compound  system  functional  remark  result
Fe ad-cluster of 3 atoms on Cu(100)  lowest-energy isomer identified, without surface reaction  RPBE  the same calculation in r2SCAN+rVV10 missed its lab check  per-atom dissociation energy of the supported cluster into isolated adatoms 0.61 eV; single-atom removal energy, referenced to an isolated adatom on the surface 0.94 eV; per-atom energy with the bulk metal as zero 1.17 eV; binding energy per atom relative to free atoms (positive = bound) 3.10 eV
lone lead adatom on suspended monolayer 1H-WSe₂ with one oxygen dopant replacing an Se atom of the upper face  at the highest point of the minimum-energy path through the sheet  r²SCAN+rVV10  -  ΔE_def(sheet) 7.00 eV